DFT results

[r2SCAN] Rb2LiPO4 (Cmc21): density = 3.64 g/cm³, energy above competing phases = -21 meV/atom, cohesive energy = 4.68 eV/atom
[PBE] BeB2C2 (No. 140): density = 2.00 g/cm³, energy above competing phases = 371 meV/atom, cohesive energy = 6.14 eV/atom
[PBE] HfIrSi (No. 109): density = 12.62 g/cm³, energy above competing phases = 329 meV/atom, cohesive energy = 6.85 eV/atom, states at Fermi level = 0.65 per eV per atom
[r2SCAN+rVV10] CsGeBr2Cl (No. 63): density = 4.17 g/cm³, energy above competing phases = 76 meV/atom, cohesive energy = 3.11 eV/atom
[r2SCAN] LiGaAl (I41/amd): density = 3.67 g/cm³, cohesive energy = 2.86 eV/atom, states at Fermi level = 0.235 per eV per atom
[r2SCAN] LiCu2P2 (No. 139): density = 4.61 g/cm³, energy above competing phases = -20 meV/atom, cohesive energy = 3.61 eV/atom, states at Fermi level = 0.18 per eV per atom
[r2SCAN+rVV10] KMgAs (No. 129): density = 2.91 g/cm³, energy above competing phases = -125 meV/atom, cohesive energy = 2.79 eV/atom
[r2SCAN+rVV10] Cs3AuTe2 (No. 72): density = 4.55 g/cm³, cohesive energy = 2.79 eV/atom
[r2SCAN+rVV10] TaSF3 (No. 71): density = 5.31 g/cm³, energy above competing phases = 211 meV/atom, cohesive energy = 5.42 eV/atom
[r2SCAN+rVV10] La3Sn (No. 221): density = 7.07 g/cm³, energy above competing phases = -21 meV/atom, cohesive energy = 4.62 eV/atom, states at Fermi level = 1.26 per eV per atom
[r2SCAN+rVV10] KCu2Se2 (No. 139): density = 5.15 g/cm³, cohesive energy = 3.56 eV/atom, states at Fermi level = 0.502 per eV per atom
[r2SCAN+rVV10] sulvanite Cu3NbTe4 (No. 215): density = 6.40 g/cm³, energy above competing phases = -77 meV/atom, cohesive energy = 3.98 eV/atom